Crystal	Space group	System	Theory	Result
intermetallic CoNiCuSn2	P3m1	-	HISS	calculated band-gap energy 0.00 eV
intermetallic Mg2Sc2Cu	I4/mmm	-1.5% strain along [100], no Poisson relaxation	PBEsol	wavenumber of the lowest-lying optical phonon at the Brillouin zone centre (negative if imaginary) 125.1 1/cm